Computed values

amorphous 1:1:4 indium-gallium-zinc oxide, nearest metal to an H on metal at an O vacancy holding two H (charge 0) by LAK on r2SCAN geometries (remark: such values missed their lab check; a learned potential made the glass; some sites include a lasting rearrangement of the glass) => arithmetic mean of the unsigned ⁶⁷Zn quadrupole couplings C_Q (eQV_zz/h) at 7 such zinc sites 14.7 MHz, smallest absolute ⁶⁷Zn NQCC (C_Q) of 7 sites with Zn in that position 9.6 MHz, 7-site maximum of the magnitude of C_Q = eQV_zz/h for Zn-67 where the atom in question is Zn 20.5 MHz, site-to-site variation in the absolute ⁶⁷Zn quadrupole coupling constant C_Q (1σ, 7 zinc sites) 3.9 MHz, magnitude of the ⁷¹Ga quadrupole coupling constant C_Q, averaged over 4 sites where the metal is Ga 11.4 MHz, minimum absolute ⁷¹Ga quadrupolar coupling constant C_Q among 4 sites where that atom is Ga 6.1 MHz
non-crystalline Ga-Zn oxide of metal composition Ga:Zn = 1:2, metal with a share of the trapped electrons at interstitial H (charge -1; with two electrons trapped on metals) by LAK on r2SCAN geometries (remark: such values missed their lab check; a learned potential made the glass; some sites may ionize in a larger cell; most sites include a lasting rearrangement of the glass; most sites are probably less stable than at charge +1) => arithmetic mean of the unsigned ⁶⁷Zn quadrupole couplings C_Q (eQV_zz/h) at 38 such zinc sites 26.5 MHz, smallest absolute ⁶⁷Zn NQCC (C_Q) of 38 sites with Zn in that position 13.6 MHz, 38-site maximum of the magnitude of C_Q = eQV_zz/h for Zn-67 where the atom in question is Zn 48.4 MHz, site-to-site variation in the absolute ⁶⁷Zn quadrupole coupling constant C_Q (1σ, 38 zinc sites) 9.0 MHz, size of the quadrupole coupling C_Q of ⁶⁷Zn, mean over the 7 sites where it's bonded to 2 O 42.1 MHz, size of the quadrupole coupling C_Q of ⁶⁷Zn, mean over the 30 sites where it's bonded to 3 O 23.2 MHz